DFT results

[r2SCAN] LiLaCdAs2 (Pmmm): density of states within about 0.4 eV of the Fermi energy = 0.300 states/eV per atom
[LAK] CdSnNP (P3m1): density of states within about 0.4 eV of the Fermi energy = 0.377 states/eV per atom
[PBEsol] orthorhombic TaNb3BiAsP2 (Pmm2), 1 + 1 superlattice: density of states within about 0.4 eV of the Fermi energy = 0.384 states/eV per atom
[LDA] orthorhombic ordered Ta0.5Nb0.5N (Pmm2): density of states within about 0.4 eV of the Fermi energy = 0.097 states/eV per atom
[PBE] trigonal TiNbCN (P3m1): density of states within about 0.4 eV of the Fermi energy = 0.303 states/eV per atom
[r2SCAN+rVV10] rhombohedral IrCu3 (R-3m): density of states within about 0.4 eV of the Fermi energy = 0.573 states/eV per atom
[LDA] monoclinic Ta2ZrNbSi3Ge (Pm), 1 + 1 superlattice: density of states within about 0.4 eV of the Fermi energy = 0.496 states/eV per atom
[PBEsol] trigonal Au2Ni2Pd2InGe (P3m1), 1 + 1 superlattice (remark: doubtful): density of states within about 0.4 eV of the Fermi energy = 0.782 states/eV per atom
[SCAN] tetragonal Co2NiPtCu4 (P4mm), 1 + 1 superlattice: density of states within about 0.4 eV of the Fermi energy = 0.608 states/eV per atom, DOS spin polarization near EF = -44.55 %, max. atomic spin moment ms = 2.023 Bohr magnetons
[LDA] tetragonal TaTiCo4Al2 (P4/mmm), 1 + 1 superlattice: density of states within about 0.4 eV of the Fermi energy = 0.757 states/eV per atom
[PBE] tetragonal Mn2FeCoPt2Ni2 (P4mm), 2 + 2 superlattice: density of states within about 0.4 eV of the Fermi energy = 1.024 states/eV per atom, DOS spin polarization near EF = -34.13 %, max. atomic spin moment ms = 3.429 Bohr magnetons
[PBEsol] MoWB4 (P-6m2), 2 + 2 superlattice: density of states within about 0.4 eV of the Fermi energy = 0.264 states/eV per atom
[PBE] trigonal CaAl2PbSi (P3m1): density of states within about 0.4 eV of the Fermi energy = 0.264 states/eV per atom
[PBE] MgPtHgSi (P63mc) (remark: doubtful): density of states within about 0.4 eV of the Fermi energy = 0.385 states/eV per atom
[PW91] orthorhombic Mg2CdAsP (Pmm2), 1 + 1 superlattice: density of states within about 0.4 eV of the Fermi energy = 0.140 states/eV per atom
[PBEsol] trigonal CoPtNi2Cu2 (P3m1), 1 + 1 superlattice: density of states within about 0.4 eV of the Fermi energy = 1.073 states/eV per atom, DOS spin polarization near EF = -52.40 %, max. atomic spin moment ms = 1.672 Bohr magnetons